First-principles data

According to optB88-vdW on rev-vdW-DF2 geometries, an ordered monolayer of the phosphonic acid C8H19O3P (R-PO(OH)2 → RPO3H* + ½ H2, R = octyl) on clean nickel (111) surface (3.85 molecules/nm², 1 per cell) (remark: not checked against measurements; uncertain by about 0.2 μB) has a coating-induced spin moment change of the ferromagnetic slab of 0.2 μB per molecule.